Simulation summary

Cu3 La2 O6 Y1 [#12] | optB86b-vdW (remark: doubtful: it includes the strain energy of another functional's geometry) | energy relative to the composition-weighted average of LaCuO2 and YCuO2 in their R-3m forms 7.535 meV per atom
Cu3 La1 O6 Y2 [#12] | N12 (remark: doubtful: it includes the strain energy of another functional's geometry) | energy relative to the composition-weighted average of LaCuO2 and YCuO2 in their R-3m forms 9.421 meV per atom